compound, symmetry, case, functional, mean atomic volume [A^3/atom]
Cu3AsSe4, P-43m, at 1.5 GPa, PBEsol, 20.6
SnS2, Fd-3m, -, rVV10, 24.3
Cu3Ni3Sn2, Fmmm, +3% biaxial strain in the (100) plane, r²SCAN, 13.4
BeZnS2, P-4m2, at 1.5 GPa, PBEsol+D3(BJ), 15.9
Sr4In6O12Te, I-43m, -, r²SCAN, 23.4
RuPt2, C2/m, -, r²SCAN, 14.7
SbNS2F6, C2/m, at 1 GPa, r2SCAN+rVV10, 15.3
K2CuIrH6, P-3m1, -, PBEsol+SOC, 13.6